According to HSE06@PBE, Cs3SbBr6 (space group Fm-3m) has a calculated band-gap energy of 3.60 eV.

At the HSE06 level, BaKAs (space group P-62m) shows a formation energy from the elements of -0.85 eV atom⁻¹.

According to HSE06+BSE, Al4PbBaO8 (space group Pm) has an EB of the lowest-lying direct exciton of 1.098 eV, an energy of the first bright exciton of 4.771 eV and a refractive index at λ = 589 nm from the Bethe–Salpeter equation of 1.858.

At the PET-OMAD-S (machine-learned potential) level, AlIn5P4Sb2 (space group P3m1) shows a lowest Γ-point phonon frequency excluding acoustic modes (imaginary reported as negative) of 23.60 cm-1.

According to r²SCAN, CrTiF5 (space group Immm) has an atomic volume of 13.8 Å3/atom.

At the PBEsol level, SnSi7C8 (space group R3m) (-1% biaxial strain in the (0001) plane) shows an atomic volume of 10.8 Å3/atom.

At the SevenNet-0+D3(BJ) (machine-learned potential) level, Ba2AgSbO6 (space group I4/m) (+2.4% uniaxial strain along [001]) shows an atomic volume of 15.0 Å3/atom.

At the N12 level, SnBa6O8 (space group Fm-3m) shows a G_VRH of 37.45 GPa, a Young's modulus (Voigt–Reuss–Hill average) of 96.79 GPa, an elastic stiffness coefficient c11 of 130.2 GPa, an elastic stiffness coefficient c12 of 51.24 GPa and an elastic stiffness coefficient c44 of 36.16 GPa.

At the HSE06 level, Bi2NiRuTi2 (space group I-42d) shows a calculated band-gap energy of 0.66 eV.

At the LAK level, Sc2TiIn (space group P4/mmm) shows a DOS within ~0.2 eV of EF of 1.119 states/eV per atom and an average band velocity magnitude at EF of 2.993 10⁵ m/s.

At the RS-DDH level, ScCaRaPO6 (space group F-43m) shows a calculated minimum direct band gap of 5.772 eV.

According to r2SCAN+D3(BJ), Sc2S3 (space group Fddd) (at 1.5 GPa) (remark: doubtful) has an electron effective mass m* of 0.44 m_0.